{"compound": "rhodium aluminide (RhAl)", "space_group": "Pm-3m", "system": "antimony impurity atoms dissolved, chemical potentials bounded by the elemental phases or spontaneous vacancy formation, competing compounds not considered", "method": "RPBE on r2SCAN geometries", "remark": "the same calculation in r2SCAN missed its lab check; this route is in doubt", "equilibrium activation energy Q for diffusion via Al vacancies in the Rh-rich limit, measured from its lowest-energy site [eV]": 1.42, "activation energy for Al-vacancy-mediated diffusion at equilibrium under Al-rich conditions, referenced to the most stable site [eV]": 3.00}